Calculated properties

formula	system	method	remark	⟨d⟩ of the stretching bonds [Å]
amorphous SiO2 with 4.1 OH per nm²	band of the C-C stretch of CH3 bonded to C (mixed with the N-C stretch of CH2 bonded to C and N; the lower in wavenumber of 2 such; one mode per cell) at the reacting site after the step O-H* + (O)2Hf(NEtMe)2* → (O)3Hf(NEtMe)* + HNEtMe (earlier: Hf(NEtMe)4 binds at O-H and loses NEtMe as HNEtMe, then the grafted group loses NEtMe as HNEtMe to another O-H), 1.5 nm² cell	PBEsol	one small patch, and a learned potential made the glass; the product may have lower forms	1.521